DFT results

| Compound | Case | Theory | Remark | Isotropic part of the zinc-67 hyperfine coupling [MHz] | Axial component (A∥ − A_iso)/2 of the ⁶⁷Zn hyperfine tensor [MHz] |
|---|---|---|---|---|---|
| wurtzite ZnO | Ag_Zn-V_Zn associate, charge 0, spin 1/2, about Cs symmetry, nucleus: Zn with 4 O at 1.94 to 2.01 Å, 2.01 Å from the atom with the most spin | PBEsol on HSE06 geometries | not a gapped ground state in this method; the isotropic part lacks core polarization | -12.9 | -1.66 |